Simulation summary

crystal, space group, system, method, μ(Ag) at the transition state [μB], V_rel (saddle point) [Å³], nearest silver-silicon distance at the transition state [Å], nearest silver-niobium distance at the transition state [Å]
NbSi2, P6222, migration of the Ag interstitial, r2SCAN meta-GGA, 0, 22.1, 2.56, 2.74